Computed values

compound & symmetry & system & theory & remark & lattice thermal conductivity perpendicular to the c axis at room temperature [W/(m K)] & experiment \\
\hline
zinc monoxide & - & - & DFT (PBEsol) & doubtful: two programs disagree under PBEsol & 46.88 & thermal conductivity 60 W/(m K) (wurtzite, in the basal plane) \\
zinc monoselenide & - & under uniaxial strain of +3% in the [111] direction & DFT (PBEsol) & doubtful: two programs disagree under PBEsol & 16.39 & unstrained ZnSe (F-43m): thermal conductivity 0.19 W/(cm K) (298 K) \\
Cd2SeS & P-4m2, tetragonal & (4,4) superlattice & PET-OMat-S (machine-learned potential) & - & 6.417 & - \\
KPbSb & P63mc, hexagonal & - & DFT (r2SCAN) & doubtful & 1.600 & - \\
wurtzite cadmium(II) selenide & - & - & DFT (r2SCAN) & doubtful & 8.018 & thermal conductivity 6.2 W/(m K) (hexagonal, point group 6mm, single crystal, in the basal plane, 293 K) \\
cadmium carbodiimide & R-3m, rhombohedral & - & DFT (r2SCAN) & - & 6.248 & - \\
hexagonal yttrium sesquioxide & P-3m1, trigonal & under uniaxial strain of +2.25% in the [1-100] direction & DFT (r2SCAN) & doubtful: two programs disagree under PBEsol & 5.579 & unstrained Y2O3 (Ia-3): thermal conductivity 13 W/(m K) (ceramic, 298 K, laser flash) \\